Lu4PtCd (F-43m, no. 216)
functional: WC
remark: doubtful: it includes the strain energy of another functional's geometry
ΔHf: -0.62 eV atom⁻¹

Sr2ScVO6 (P4/mmm)
functional: PET-OMAD-S (machine-learned potential)
volume per atom: 12.2 Å3/atom

BiSb5Te6 (P3m1, no. 156)
functional: PBE+D3(BJ)
ΔHf: -0.11 eV atom⁻¹

Er3Mn3Sb4 (Fdd2, no. 43)
functional: GGA-PBE
unit cell dimension a: 13.68 Å
b-axis lattice constant: 13.92 Å
c-axis lattice parameter: 9.751 Å

Fe8PtNi3 (P-3m1, no. 164)
functional: GGA-PBEsol
total magnetic moment per atom: 1.91 μ_B/atom

cubic perovskite LaAlO3, +1.6% (001) biaxial strain, out-of-plane dimension fixed
functional: GW (G0W0@PBE)
calculated smallest valence-to-conduction band gap at the same k-point: 4.829 eV
measured: unstrained LaAlO3 (perovskite, R-3c): band gap = 5.6 eV

WTe2, two-dimensional crystal, uniaxial strain εxx = -3%, x ∥ shortest lattice vector
functional: Stillinger-Weber (force field)
ΔE vs. the undeformed cell: 8.989 meV atom⁻¹
uniaxial stress (tension positive): -2.634 N/m

WSiC2 (Cm, no. 8), -0.5% [100] uniaxial strain
functional: GGA-PBEsol
ΔE vs. the undeformed cell: 0.306 meV atom⁻¹
tension-positive uniaxial stress: -1.587 GPa